Computed values

ordered Ta0.25Nb0.75P (P1, #1), Cm ordering / HSEsol (remark: doubtful: it includes the strain energy of another functional's geometry) / energy relative to the C2 order: -0.167 meV/atom
Li2 Nb1 O6 Ta1 (C2/m, #12) / r²SCAN (remark: doubtful: it includes the strain energy of another functional's geometry) / energy relative to the C2 order: -0.293 meV/atom
Nb4AsP3 (P1) / GGA-PBE / energy relative to the C2 order: -3.390 meV/atom
ordered Ta0.5Nb0.5P (P1, #1) / GGA-PBEsol (remark: doubtful: it includes the strain energy of another functional's geometry) / energy relative to the C2 order: -0.134 meV/atom